Bi/InAlAs2(110) stack by r2SCAN meta-GGA → specific interface energy γi 0.52 J/m2
TiNiGa on Ge(001) by r2SCAN meta-GGA → specific interface energy γi 0.90 J/m2
Ru/InAlAs2(110) stack by r2SCAN meta-GGA → specific interface energy γi 1.10 J/m2
NiB/GaN(000-1) stack by r2SCAN meta-GGA → specific interface energy γi 1.53 J/m2
Nb3Pb/AlGaN2(10-10) stack by r2SCAN meta-GGA → specific interface energy γi 1.10 J/m2
AuZn/c-BN(110) stack by r2SCAN meta-GGA → specific interface energy γi 3.64 J/m2
Rh2Si/Si(001) stack, with interfacial Pt by r2SCAN meta-GGA → specific interface energy γi 0.16 J/m2
Hf5Sn3/AlGaSb2(001) stack by r2SCAN meta-GGA → specific interface energy γi 0.54 J/m2
Nb3Ir/c-BN(001) stack by r2SCAN meta-GGA → specific interface energy γi 3.26 J/m2
PtSi/CdZnTe2(110) stack by r2SCAN meta-GGA → specific interface energy γi 0.80 J/m2
HfIr3/c-BN(001) stack by r2SCAN meta-GGA → specific interface energy γi 3.93 J/m2
PtSi/InP(001) stack by r2SCAN meta-GGA → specific interface energy γi 0.74 J/m2
Lu5Si3/Si(001) stack, with interfacial Er by r2SCAN meta-GGA → specific interface energy γi 0.64 J/m2
RhPb2/4H-SiC(000-1) stack by r2SCAN meta-GGA → specific interface energy γi 1.08 J/m2
CuGa2 on AlAs(001) by r2SCAN meta-GGA → specific interface energy γi 0.74 J/m2
WSi2 on Si(111), with segregated Te by r2SCAN meta-GGA → specific interface energy γi 1.78 J/m2
CoAl/InAlAs2(001) stack by r2SCAN meta-GGA → specific interface energy γi 1.57 J/m2
NbRh/AlGaN2(10-10) stack by r2SCAN meta-GGA → specific interface energy γi 0.72 J/m2
Fe3Si/6H-SiC(0001) stack by r2SCAN meta-GGA → specific interface energy γi 2.44 J/m2
MoNi4 on Si(111) by r2SCAN meta-GGA → specific interface energy γi -0.92 J/m2
NbIr on β-Ga2O3(001) by r2SCAN meta-GGA → specific interface energy γi 0.02 J/m2
ZrGa/AlGaAs2(001) stack by r2SCAN meta-GGA → specific interface energy γi 0.25 J/m2
ScH2/AlN(10-10) stack by r2SCAN meta-GGA → specific interface energy γi 2.07 J/m2
CaMg2/6H-SiC(0001) stack by r2SCAN meta-GGA → specific interface energy γi 1.19 J/m2